Q: What does HSE06 give for an Ag substitutional on Cu (Ag_Cu) in hexagonal Cu3Ge (P63/mmc) (1 in every 18 substituted)?
A: The near-Fermi-level density of states (DOS, window half-width ≈ 0.4 eV) is 0.217 states/eV per atom.

Task: estimate the r²SCAN+D4 result for As substituting for S (site 1 of 3) in hexagonal Ga2S3 (P61) (1 in 18).
Answer: calculated largest eigenvalue gap in the neighborhood of the Fermi level 1.373 eV
Experiment gives undoped Ga2S3 (Cc) a band gap of 3.2 eV.

Task: estimate the PET-MAD-S 1.6 (machine-learned potential) result for a (100) slab of monoclinic NbMoGe4 (C2/m) (film thickness 12.5 Å).
Answer: γ_surf 1.28 J/m^2

Q: What does r²SCAN+D3(BJ) give for monoclinic ZrTi2SnSe8 (P2/m)?
A: The a is 6.060 Å, the length of lattice vector b is 7.404 Å, the c-axis lattice parameter is 6.424 Å, the crystallographic density D_x is 5.401 g/cc, the mean nearest-neighbour (NN) spacing is 2.591 Å and the angle β between the conventional lattice vectors a and c is 90.44 deg.